Calculated properties

compound  system  theory  remark  total electron-impact ionization cross section at 50 eV [Å²]  total electron-impact ionization cross section at 70 eV [Å²]  total electron-impact ionization cross section at 100 eV [Å²]  total electron-impact ionization cross section at 200 eV [Å²]  total electron-impact ionization cross section at 500 eV [Å²]  total electron-impact ionization cross section at 1000 eV [Å²]
gaseous RhCp(C2H4)2  name: (cyclopentadienyl)bis(ethylene)rhodium  binary-encounter-Bethe (BEB) theory on G0W0 levels//ωB97X-D3(BJ)  not checked against measurements  30.5  31.8  30.7  24.2  14.2  8.57
gaseous Mo(CO)5(NMe3)  name: pentacarbonyl(trimethylamine)molybdenum  binary-encounter-Bethe (BEB) theory on Hartree-Fock orbitals with an ωB97M-V threshold  not checked against measurements  25.4  27.9  28.1  23.4  14.3  8.80
gaseous V(NMe2)2  name: bis(dimethylamido)vanadium  binary-encounter-Bethe (BEB) theory on G0W0 levels//ωB97X-D3(BJ)  not checked against measurements  21.6  22.8  22.2  17.7  10.5  6.40
gaseous Ba(OH)  name: hydroxobarium  binary-encounter-Bethe (BEB) theory on G0W0 levels//ωB97X-D3(BJ)  not checked against measurements; too low, as an outer core shell is left out  8.53  7.95  7.08  5.11  2.84  1.69
gaseous CoMe  name: methylcobalt  binary-encounter-Bethe (BEB) theory on G0W0 levels//ωB97X-D3(BJ)  not checked against measurements  7.48  7.99  8.03  6.94  4.51  2.87
gaseous TaHF  name: fluorohydridotantalum  binary-encounter-Bethe (BEB) theory on G0W0 levels//ωB97X-D3(BJ)  not checked against measurements; a ground state's spin is unsure  7.41  7.63  7.35  5.86  3.50  2.14
gaseous Ir(NH2)2  name: diamidoiridium  binary-encounter-Bethe (BEB) theory on G0W0 levels//ωB97X-D3(BJ)  not checked against measurements  13.1  13.6  13.2  10.5  6.18  3.75
gaseous Ga(NH2)2  name: diamidogallium  binary-encounter-Bethe (BEB) theory on G0W0 levels//ωB97X-D3(BJ)  not checked against measurements  8.54  9.03  8.86  7.31  4.58  2.89